Relaxed structures from a DFT study of the reaction In(CH3)3(g) → In(CH3)2* + CH3* (dissociative adsorption; In(CH3)2 goes to the As atom and CH3 to the In atom) at a threefold atom at the trench's edge and the dimer atom that it bears (bare In and bare As) on clean InAs(001)-β2(2×4)

They can include metastable forms and reference structures, such as a clean host or a free molecule. Learned potentials proposed many of the starting structures, and made any amorphous part.

A slab (As56C3H33In45), relaxed in r2SCAN+rVV10 with the first 56 atoms held:
137
Lattice="17.2042 0 0 0 17.2042 0 0 0 27.5" pbc="T T F"
H 0.987 0 6
H 3.314 0 6
H 7.615 0 6
H 9.589 0 6
H 11.916 0 6
H 16.217 0 6
H 3.314 4.301 6
H 5.288 4.301 6
H 7.615 4.301 6
H 11.916 4.301 6
H 13.89 4.301 6
H 16.217 4.301 6
H 0.987 8.602 6
H 3.314 8.602 6
H 7.615 8.602 6
H 9.589 8.602 6
H 11.916 8.602 6
H 16.217 8.602 6
H 3.314 12.903 6
H 5.288 12.903 6
H 7.615 12.903 6
H 11.916 12.903 6
H 13.89 12.903 6
H 16.217 12.903 6
As 2.15 0 6.994
As 6.452 0 6.994
As 10.753 0 6.994
As 15.054 0 6.994
As 2.15 4.301 6.994
As 6.452 4.301 6.994
As 10.753 4.301 6.994
As 15.054 4.301 6.994
As 2.15 8.602 6.994
As 6.452 8.602 6.994
As 10.753 8.602 6.994
As 15.054 8.602 6.994
As 2.15 12.903 6.994
As 6.452 12.903 6.994
As 10.753 12.903 6.994
As 15.054 12.903 6.994
In 2.15 2.15 8.514
In 6.452 2.15 8.514
In 10.753 2.15 8.514
In 15.054 2.15 8.514
In 2.15 6.452 8.514
In 6.452 6.452 8.514
In 10.753 6.452 8.514
In 15.054 6.452 8.514
In 2.15 10.753 8.514
In 6.452 10.753 8.514
In 10.753 10.753 8.514
In 15.054 10.753 8.514
In 2.15 15.054 8.514
In 6.452 15.054 8.514
In 10.753 15.054 8.514
In 15.054 15.054 8.514
As 12.896 2.102 9.969
As 4.324 2.173 10.023
As 8.621 2.244 10.018
As 0.049 2.255 9.964
As 8.622 6.345 10.023
As 4.325 6.423 10.029
As 12.895 10.711 9.969
As 4.324 10.786 10.024
As 0.048 10.857 9.963
As 8.621 10.854 10.022
As 4.327 15.029 10.031
As 8.621 14.953 10.027
As 12.969 6.443 10.139
As 17.193 6.413 10.129
As 12.969 15.047 10.139
As 17.192 15.019 10.128
In 8.696 -0.001 11.376
In 8.697 8.598 11.36
In 4.389 0.002 11.471
In 16.983 0.126 11.475
In 4.377 8.607 11.457
In 16.98 8.726 11.469
In 13.324 0.073 11.567
In 13.171 4.173 11.594
In 4.429 4.294 11.626
In 13.331 8.678 11.557
In 13.163 12.781 11.6
In 4.432 12.905 11.632
In 17.14 4.227 11.702
In 8.669 4.29 11.695
In 17.135 12.833 11.696
In 8.671 12.901 11.705
As 2.098 0.016 12.845
As 10.946 0.005 12.817
As 2.091 8.612 12.839
As 6.562 8.608 12.842
As 10.95 8.604 12.803
As 6.568 0.021 12.867
As 2.255 4.294 13.21
As 10.881 4.259 13.201
As 2.249 12.907 13.201
As 10.879 12.888 13.219
As 15.178 0.912 13.262
As 15.121 3.414 13.254
As 6.53 4.281 13.31
As 15.177 9.516 13.258
As 15.121 12.017 13.252
As 6.532 12.903 13.325
In 2.879 6.616 14.323
In 10.252 6.577 14.286
In 2.887 10.597 14.329
In 10.197 10.581 14.328
In 2.892 15.222 14.32
In 10.196 15.208 14.314
In 2.902 1.989 14.353
In 10.201 1.973 14.37
In 6.49 6.671 14.612
In 6.555 1.912 14.707
In 6.543 10.509 14.653
In 6.547 15.299 14.651
As 8.616 7.375 16.126
As 4.446 7.367 16.241
As 4.453 9.849 16.243
As 4.454 15.951 16.245
As 4.459 1.232 16.275
As 8.647 1.206 16.29
As 8.639 9.845 16.263
As 8.644 15.929 16.252
H 7.015 4.226 16.428
H 10.485 4.256 16.547
C 6.891 4.393 17.503
C 10.567 4.555 17.596
H 5.977 4.966 17.669
H 11.389 5.267 17.693
H 6.786 3.415 17.981
H 10.813 3.662 18.175
In 8.673 5.416 18.282
C 8.538 6.68 20.038
H 7.67 7.336 19.961
H 9.434 7.292 20.144
H 8.428 6.071 20.936

A slab (As56C3H33In45), relaxed in r2SCAN+rVV10 with the first 56 atoms held:
137
Lattice="17.2042 0 0 0 17.2042 0 0 0 27.5" pbc="T T F"
H 0.987 0 6
H 3.314 0 6
H 7.615 0 6
H 9.589 0 6
H 11.916 0 6
H 16.217 0 6
H 3.314 4.301 6
H 5.288 4.301 6
H 7.615 4.301 6
H 11.916 4.301 6
H 13.89 4.301 6
H 16.217 4.301 6
H 0.987 8.602 6
H 3.314 8.602 6
H 7.615 8.602 6
H 9.589 8.602 6
H 11.916 8.602 6
H 16.217 8.602 6
H 3.314 12.903 6
H 5.288 12.903 6
H 7.615 12.903 6
H 11.916 12.903 6
H 13.89 12.903 6
H 16.217 12.903 6
As 2.15 0 6.994
As 6.452 0 6.994
As 10.753 0 6.994
As 15.054 0 6.994
As 2.15 4.301 6.994
As 6.452 4.301 6.994
As 10.753 4.301 6.994
As 15.054 4.301 6.994
As 2.15 8.602 6.994
As 6.452 8.602 6.994
As 10.753 8.602 6.994
As 15.054 8.602 6.994
As 2.15 12.903 6.994
As 6.452 12.903 6.994
As 10.753 12.903 6.994
As 15.054 12.903 6.994
In 2.15 2.15 8.514
In 6.452 2.15 8.514
In 10.753 2.15 8.514
In 15.054 2.15 8.514
In 2.15 6.452 8.514
In 6.452 6.452 8.514
In 10.753 6.452 8.514
In 15.054 6.452 8.514
In 2.15 10.753 8.514
In 6.452 10.753 8.514
In 10.753 10.753 8.514
In 15.054 10.753 8.514
In 2.15 15.054 8.514
In 6.452 15.054 8.514
In 10.753 15.054 8.514
In 15.054 15.054 8.514
As 12.897 2.116 9.969
As 4.324 2.176 10.026
As 0.049 2.253 9.964
As 8.62 2.267 10.024
As 8.619 6.337 10.018
As 4.326 6.422 10.032
As 12.899 10.716 9.962
As 4.323 10.786 10.023
As 8.622 10.821 10.031
As 0.049 10.858 9.963
As 8.62 14.948 10.022
As 4.325 15.029 10.029
As 12.971 6.443 10.145
As 17.193 6.415 10.128
As 17.193 15.02 10.13
As 12.973 15.052 10.133
In 8.701 0.007 11.349
In 8.737 8.562 11.386
In 4.38 0.002 11.467
In 16.971 0.127 11.475
In 4.38 8.608 11.454
In 16.959 8.727 11.465
In 13.327 0.08 11.554
In 13.108 4.169 11.63
In 4.422 4.294 11.63
In 13.297 8.692 11.566
In 13.176 12.787 11.583
In 4.429 12.906 11.63
In 17.111 4.228 11.694
In 8.706 4.316 11.72
In 17.13 12.833 11.696
In 8.681 12.886 11.686
As 2.091 0.011 12.844
As 6.57 -0.001 12.846
As 2.085 8.623 12.826
As 6.572 8.623 12.837
As 10.956 8.566 12.822
As 10.947 17.2 12.792
As 2.237 4.291 13.2
As 10.864 4.311 13.235
As 2.25 12.907 13.206
As 10.898 12.904 13.189
As 15.17 0.917 13.265
As 15.107 3.421 13.256
As 6.537 4.265 13.31
As 15.169 9.515 13.259
As 15.118 12.018 13.253
As 6.536 12.904 13.311
In 2.9 1.988 14.338
In 10.23 1.989 14.311
In 2.836 6.618 14.306
In 2.886 10.596 14.328
In 10.238 10.595 14.275
In 2.897 15.223 14.319
In 10.199 15.207 14.287
In 10.838 6.64 14.614
In 6.406 6.657 14.551
In 6.535 10.525 14.646
In 6.552 15.29 14.642
In 6.57 1.884 14.672
H 13.416 6.457 15.529
As 8.601 7.467 15.898
C 12.473 6.564 16.067
As 8.678 1.199 16.242
As 4.415 7.352 16.225
As 4.453 9.834 16.242
As 8.659 9.915 16.222
As 8.655 15.923 16.23
As 4.464 15.956 16.24
As 4.468 1.235 16.253
H 12.366 5.702 16.73
H 12.511 7.483 16.656
H 8.832 4.073 17.186
H 10.521 3.955 17.715
C 9.538 4.357 17.966
In 9.645 6.505 18.084
H 9.22 3.919 18.911
H 10.741 8.84 18.932
C 10.482 7.925 19.461
H 11.367 7.509 19.942
H 9.741 8.161 20.225

A slab (As56C3H33In45), relaxed in r2SCAN+rVV10 with the first 56 atoms held:
137
Lattice="17.2042 0 0 0 17.2042 0 0 0 27.5" pbc="T T F"
H 0.987 0 6
H 3.314 0 6
H 7.615 0 6
H 9.589 0 6
H 11.916 0 6
H 16.217 0 6
H 3.314 4.301 6
H 5.288 4.301 6
H 7.615 4.301 6
H 11.916 4.301 6
H 13.89 4.301 6
H 16.217 4.301 6
H 0.987 8.602 6
H 3.314 8.602 6
H 7.615 8.602 6
H 9.589 8.602 6
H 11.916 8.602 6
H 16.217 8.602 6
H 3.314 12.903 6
H 5.288 12.903 6
H 7.615 12.903 6
H 11.916 12.903 6
H 13.89 12.903 6
H 16.217 12.903 6
As 2.15 0 6.994
As 6.452 0 6.994
As 10.753 0 6.994
As 15.054 0 6.994
As 2.15 4.301 6.994
As 6.452 4.301 6.994
As 10.753 4.301 6.994
As 15.054 4.301 6.994
As 2.15 8.602 6.994
As 6.452 8.602 6.994
As 10.753 8.602 6.994
As 15.054 8.602 6.994
As 2.15 12.903 6.994
As 6.452 12.903 6.994
As 10.753 12.903 6.994
As 15.054 12.903 6.994
In 2.15 2.15 8.514
In 6.452 2.15 8.514
In 10.753 2.15 8.514
In 15.054 2.15 8.514
In 2.15 6.452 8.514
In 6.452 6.452 8.514
In 10.753 6.452 8.514
In 15.054 6.452 8.514
In 2.15 10.753 8.514
In 6.452 10.753 8.514
In 10.753 10.753 8.514
In 15.054 10.753 8.514
In 2.15 15.054 8.514
In 6.452 15.054 8.514
In 10.753 15.054 8.514
In 15.054 15.054 8.514
As 12.897 2.115 9.968
As 4.323 2.175 10.025
As 0.048 2.253 9.964
As 8.62 2.268 10.025
As 8.619 6.337 10.018
As 4.326 6.422 10.031
As 12.899 10.717 9.962
As 4.323 10.788 10.022
As 8.622 10.819 10.032
As 0.048 10.859 9.963
As 8.619 14.947 10.023
As 4.325 15.029 10.029
As 12.971 6.442 10.144
As 17.192 6.415 10.128
As 17.193 15.02 10.13
As 12.972 15.052 10.133
In 8.7 0.007 11.348
In 8.737 8.559 11.39
In 4.381 0.002 11.468
In 16.971 0.127 11.475
In 4.379 8.609 11.452
In 16.959 8.728 11.464
In 13.328 0.08 11.554
In 13.108 4.169 11.63
In 4.423 4.294 11.629
In 13.295 8.692 11.565
In 13.175 12.787 11.584
In 4.429 12.907 11.63
In 17.111 4.228 11.694
In 8.706 4.318 11.722
In 17.13 12.833 11.696
In 8.68 12.885 11.687
As 2.092 0.013 12.845
As 6.571 0 12.847
As 2.084 8.624 12.824
As 6.568 8.623 12.835
As 10.957 8.559 12.828
As 10.947 17.195 12.79
As 2.237 4.291 13.198
As 10.866 4.308 13.237
As 2.25 12.909 13.205
As 10.897 12.901 13.192
As 15.17 0.917 13.265
As 15.107 3.421 13.254
As 6.535 4.266 13.31
As 15.168 9.515 13.257
As 15.119 12.017 13.252
As 6.535 12.904 13.313
In 2.901 1.989 14.337
In 10.23 1.983 14.308
In 2.835 6.618 14.302
In 2.884 10.596 14.327
In 10.239 10.591 14.279
In 2.898 15.224 14.319
In 10.199 15.205 14.289
In 10.853 6.631 14.623
In 6.402 6.659 14.551
In 6.532 10.523 14.646
In 6.554 15.291 14.643
In 6.571 1.885 14.673
H 13.409 6.449 15.639
As 8.605 7.462 15.881
C 12.439 6.565 16.124
As 8.679 1.203 16.244
As 4.411 7.351 16.225
As 4.448 9.833 16.241
As 8.656 9.909 16.221
As 8.656 15.926 16.232
As 4.464 15.957 16.241
As 4.47 1.237 16.253
H 12.442 7.492 16.701
H 12.29 5.715 16.794
H 10.076 3.965 17.5
H 8.315 4.091 17.604
C 9.25 4.364 18.093
In 9.43 6.511 18.162
H 9.284 3.913 19.084
H 10.441 8.857 19.09
C 10.238 7.907 19.58
H 11.156 7.507 20.011
H 9.516 8.069 20.381
